* 1T-germanium diselenide [P-3m1, No. 164], at the lattice parameters of SnSe2: DFT (PBE) average Fermi velocity 3.325 10⁵ m/s
* B4 magnesium oxide, shear strain of +3.38% between the [1-100] and [11-20] directions: DFT (PBEsol) static dielectric constant κ 6 [measured: unstrained MgO (Fm-3m): static permittivity = 9.65]
* SnCuO2 [P4mm, No. 99]: DFT-LDA V/N 14 Å³ per atom
* InAg3Li4S4 [P-43m]: DFT (PBE) (remark: doubtful: the cell is unstable against strain in DFT) C11 64.71 GPa, C12 34.85 GPa, C44 -18.67 GPa